{"compound": "Fe1 Ga1", "space_group": "R-3m", "method": "r2SCAN", "mass per unit volume [g/cm³]": 7.85, "energy relative to competing phases [meV/atom]": 12, "atomisation energy per atom [eV/atom]": 3.86, "DOS(EF) [per eV per atom]": 0.48}
{"compound": "Bi4 Ge1 Te7", "space_group": "P-3m1", "method": "optB86b-vdW", "mass per unit volume [g/cm³]": 7.49, "energy relative to competing phases [meV/atom]": 1, "lab value": "density 7.61 g/cm³ (hexagonal)"}
{"compound": "In16 O48 Pr1 Sc15", "space_group": "R3", "method": "r²SCANh", "mass per unit volume [g/cm³]": 5.79, "energy relative to competing phases [meV/atom]": 49}
{"compound": "Ca2Bi2O5", "space_group": "P-1", "method": "r2SCAN", "mass per unit volume [g/cm³]": 6.43, "energy relative to competing phases [meV/atom]": 7, "atomisation energy per atom [eV/atom]": 4.71, "lab value": "density 6.468 g/cm³ (from XRD lattice parameters)"}
{"compound": "Se2 Si1", "space_group": "P2_1/c", "method": "rev-vdW-DF2", "mass per unit volume [g/cm³]": 3.89, "energy relative to competing phases [meV/atom]": -391, "lab value": "Se2 Si1 (phase not stated): density 3.665 g/cm³"}
{"compound": "Pd13Te2", "space_group": "P-1", "method": "r2SCAN", "mass per unit volume [g/cm³]": 11.43, "energy relative to competing phases [meV/atom]": 19, "atomisation energy per atom [eV/atom]": 4.00, "DOS(EF) [per eV per atom]": 0.65}
{"compound": "In2 N1 Ti2", "space_group": "R-3m", "method": "PBEsol", "mass per unit volume [g/cm³]": 6.98, "energy relative to competing phases [meV/atom]": 43, "DOS(EF) [per eV per atom]": 0.57}
{"compound": "Bi1 Na1 O2", "space_group": "C2/c", "method": "r2SCAN", "mass per unit volume [g/cm³]": 7.07, "energy relative to competing phases [meV/atom]": -19, "atomisation energy per atom [eV/atom]": 3.74}
{"compound": "Sb1 V2", "space_group": "P4/nmm", "method": "r2SCAN", "mass per unit volume [g/cm³]": 6.70, "energy relative to competing phases [meV/atom]": 200, "atomisation energy per atom [eV/atom]": 4.04, "DOS(EF) [per eV per atom]": 0.60}
{"compound": "Ir2 O7 Sr3", "space_group": "P2/c", "method": "r²SCAN+rVV10", "mass per unit volume [g/cm³]": 8.02, "energy relative to competing phases [meV/atom]": 28, "atomisation energy per atom [eV/atom]": 5.49}
{"compound": "Os1 Pd40 Sn8 Y7", "space_group": "I4/mmm", "system": "without spin polarization", "method": "r2SCAN", "mass per unit volume [g/cm³]": 10.03, "atomisation energy per atom [eV/atom]": 4.67, "DOS(EF) [per eV per atom]": 0.36}
{"compound": "Zr2Te3", "space_group": "C2/m", "method": "r²SCAN+rVV10", "mass per unit volume [g/cm³]": 6.67, "energy relative to competing phases [meV/atom]": 45, "atomisation energy per atom [eV/atom]": 4.93, "DOS(EF) [per eV per atom]": 0.54}
{"compound": "Br5 Rb2 Sb1", "space_group": "Pnma", "method": "r²SCAN+rVV10", "mass per unit volume [g/cm³]": 4.00, "energy relative to competing phases [meV/atom]": 9, "atomisation energy per atom [eV/atom]": 2.83}
{"compound": "Ca1 Cu1 Sb1", "space_group": "P6_3/mmc", "method": "r2SCAN", "mass per unit volume [g/cm³]": 5.35, "energy relative to competing phases [meV/atom]": -63, "atomisation energy per atom [eV/atom]": 3.63, "DOS(EF) [per eV per atom]": 0.02}
{"compound": "Cd31Be8TaTe40", "space_group": "P1", "method": "r²SCAN+rVV10", "mass per unit volume [g/cm³]": 5.80, "energy relative to competing phases [meV/atom]": 51, "atomisation energy per atom [eV/atom]": 2.71}
{"compound": "Co15 Ge16 In1 Mg16", "space_group": "I-42m", "method": "r2SCAN", "mass per unit volume [g/cm³]": 5.64, "energy relative to competing phases [meV/atom]": 35, "atomisation energy per atom [eV/atom]": 3.57, "DOS(EF) [per eV per atom]": 0.45}
{"compound": "O56 Ti1 Y16 Zr15", "space_group": "R-3m", "method": "r2SCAN", "mass per unit volume [g/cm³]": 5.40, "energy relative to competing phases [meV/atom]": 53, "atomisation energy per atom [eV/atom]": 7.34}
{"compound": "AgAl31Sb8As24", "space_group": "R3m", "method": "r²SCAN+rVV10", "mass per unit volume [g/cm³]": 3.97, "energy relative to competing phases [meV/atom]": 64, "atomisation energy per atom [eV/atom]": 3.80, "DOS(EF) [per eV per atom]": 0.10}
{"compound": "Al1 Ni3 O6", "space_group": "R3", "method": "r2SCAN", "mass per unit volume [g/cm³]": 5.61, "atomisation energy per atom [eV/atom]": 5.05, "DOS(EF) [per eV per atom]": 0.39}
{"compound": "S3 Sn1", "space_group": "P2_1/m", "method": "r²SCAN+rVV10", "mass per unit volume [g/cm³]": 3.66, "energy relative to competing phases [meV/atom]": 182, "atomisation energy per atom [eV/atom]": 3.38}
{"compound": "Br1 Ir1 Pr1", "space_group": "P-3m1", "method": "r²SCAN+rVV10", "mass per unit volume [g/cm³]": 8.08, "energy relative to competing phases [meV/atom]": 7, "DOS(EF) [per eV per atom]": 0.32}
{"compound": "NaSrBO3", "space_group": "P21/c", "method": "r2SCAN", "mass per unit volume [g/cm³]": 3.86, "energy relative to competing phases [meV/atom]": -32, "atomisation energy per atom [eV/atom]": 5.69, "lab value": "density 3.824 g/cm³ (X-ray density, powder X-ray diffraction)"}
{"compound": "N5 O1 Ti5 Zr1", "space_group": "Cm", "system": "without spin polarization", "method": "r2SCAN", "mass per unit volume [g/cm³]": 5.75, "atomisation energy per atom [eV/atom]": 6.70, "DOS(EF) [per eV per atom]": 0.402}
{"compound": "Ni2 O4 Ti1", "space_group": "Fd-3m", "method": "r2SCAN", "mass per unit volume [g/cm³]": 5.29, "energy relative to competing phases [meV/atom]": 0, "atomisation energy per atom [eV/atom]": 5.72}